Crystal; System; Method; Remark; Result
atomic S adsorbate on the Pd(100) slab; 1.6 S/nm², most stable site; RPBE on rescaled rev-vdW-DF2 geometries; the same calculation in rev-vdW-DF2 missed its lab check on pure metals; adsorption energy (S taken from gaseous H2S minus H2, negative if exothermic) -1.91 eV
H-terminated AlN(0001); reaction AlCH3(g) → AlCH3* (adsorption of a growth species), 3/4 ML H, 1.00 nm² supercell; HSE06-D3(BJ)//r²SCAN+rVV10; not checked against measurements; adsorption energy (negative if bound) -3.43 eV
atomic C adsorbate on the W(100) slab; 1.2 C/nm², most stable site; r²SCAN+rVV10 on rescaled rev-vdW-DF2 geometries; the same calculation in rev-vdW-DF2 missed its lab check on pure metals; adsorption energy (C taken from gaseous CH4 minus 2 H2, negative if exothermic) -0.10 eV
one HF molecule on free-standing monolayer 1H-MoS2 with a vacancy of one Mo and three of its S neighbours (cut from the upper face); -; r²SCAN+rVV10; "r2SCAN+rVV10 missed its lab check on the few such cases measured; the defect has reconstructed, with an atom moved to another site; the molecule can also react with the sheet"; adsorption energy (in its physisorption well on the upper side, negative if bound) -0.230 eV